| compound | symmetry | functional | result |
|---|---|---|---|
| Ta₅RuGe₂ | P4̄m2, No. 115 | DFT-r2SCAN | ΔE_f -0.29 eV atom⁻¹ |
| VZnBi | I4/mmm, No. 139 | DFT-PBEsol | volume 18.6 Å³/atom |